monoclinic RbGeBr2I in P21/m, No. 11, neutral iodine-on-germanium antisite (I(Ge)), 30 atoms per supercell, pure elements as reference
functional: HSE06
energy of formation: 1.6 eV

TiSi7C8 in Cm, neutral C vacancy (site 4 of 8), 32-atom cell, from the pure elements
functional: PET-OMat-S+D3(BJ) (machine-learned potential)
energy of formation: 3.1 eV

orthorhombic Mg2Zn5Te7 in Imm2, No. 44, neutral zinc monovacancy (V(Zn)) (site 2 of 3), 28 atoms per supercell, pure elements as reference
functional: HSE06
remark: doubtful: it includes the strain energy of another functional's geometry
energy of formation: 3.3 eV

CsNa5Bi2 in P3m1, neutral Na vacancy (next to 4 Bi, 1 Cs and 6 Na), 32-atom cell, from the pure elements
functional: PBEsol+D3
remark: doubtful: it includes the strain energy of another functional's geometry
energy of formation: 1.3 eV